First-principles data

r²SCAN run on amorphous SiO2/largely crystalline HfO2 with a layer of B-Ba oxide containing 75% B and 25% Ba (remark: a learned potential made the glass) finished: threshold-voltage change (ΔVTH) = -0.662 V, added thickness = 2.467 angstrom, energy per cation with respect to the bulk crystalline oxide = -0.534 eV
r²SCAN run on amorphous SiO2/largely crystalline HfO2 with an oxide layer of 75% Ti and 25% Hg (remark: a learned potential made the glass) finished: threshold-voltage change (ΔVTH) = -0.390 V, added thickness = 2.483 angstrom, energy per cation with respect to the bulk crystalline oxide = 0.079 eV
r²SCAN run on amorphous-SiO2/mostly crystalline HfO2 interface with a layer of magnesium oxide (remark: a learned potential made the glass) finished: threshold-voltage change (ΔVTH) = -0.404 V, added thickness = 1.498 angstrom, energy per cation with respect to the bulk crystalline oxide = 0.069 eV
r²SCAN run on amorphous SiO2/largely crystalline HfO2 with an oxide layer of 75% La and 25% Ac (remark: a learned potential made the glass) finished: threshold-voltage change (ΔVTH) = -0.598 V, added thickness = 3.039 angstrom, energy per cation with respect to the bulk crystalline oxide = -0.553 eV
r²SCAN run on amorphous SiO2/largely crystalline HfO2 with an oxide layer of 50% Mo and 50% Pr (remark: a learned potential made the glass) finished: threshold-voltage change (ΔVTH) = -0.447 V, added thickness = 3.603 angstrom, energy per cation with respect to the bulk crystalline oxide = -0.472 eV
r²SCAN run on amorphous SiO2/largely crystalline HfO2 with an oxide layer of 75% Pa and 25% Ga (remark: a learned potential made the glass) finished: threshold-voltage change (ΔVTH) = -0.136 V, added thickness = 3.018 angstrom, energy per cation with respect to the bulk crystalline oxide = 0.242 eV
r²SCAN run on amorphous SiO2/largely crystalline HfO2 with an oxide layer of Ba (dose 3.6×10¹⁴ cations/cm²) (remark: a learned potential made the glass; this method failed its lab check) finished: threshold-voltage change (ΔVTH) = -0.871 V, added thickness = 1.582 angstrom, energy per cation with respect to the bulk crystalline oxide = -1.877 eV
r²SCAN run on amorphous SiO2/largely crystalline HfO2 with a layer of Sn-Ge oxide containing 75% Sn and 25% Ge (remark: a learned potential made the glass) finished: threshold-voltage change (ΔVTH) = 0.030 V, added thickness = 2.745 angstrom, energy per cation with respect to the bulk crystalline oxide = 0.700 eV